C18H18FNO [P-1] was studied in r²SCAN+rVV10, where its volume equals 8.6 A^3/atom. Within r²SCAN+U, Ca2VF8 [C2/m] is found to have a B/G of 2.61, a P-wave velocity VP of 5.90 km s⁻¹, a transverse sound velocity of 2.97 km s⁻¹, an average sound velocity of 3.33 km s⁻¹, a Debye temperature (ΘD) of 421 K and a κph,min of 1.2 W/(m K). YRh2Si [P63/mmc] was studied in DFT (r2SCAN), where its interband part of Im ε(ω) at a photon energy of 0.5 eV equals 60, its interband part of Im ε(ω) at a photon energy of 0.75 eV equals 76, its interband part of Im ε(ω) at a photon energy of 1 eV equals 40, its interband part of Im ε(ω) at a photon energy of 1.25 eV equals 32, its interband part of Im ε(ω) at a photon energy of 1.5 eV equals 29 and its interband part of Im ε(ω) at a photon energy of 2 eV equals 21. Within DFT (r2SCAN), BaSrCu2Ge2 [P-3m1] (remark: metallic, and in good metals electrons carry most of the heat) is found to have a B/G of 2.22, a P-wave velocity VP of 3.95 km s⁻¹, a transverse sound velocity of 2.09 km s⁻¹, an average sound velocity of 2.34 km s⁻¹, a Debye temperature (ΘD) of 240 K and a κph,min of 0.53 W/(m K).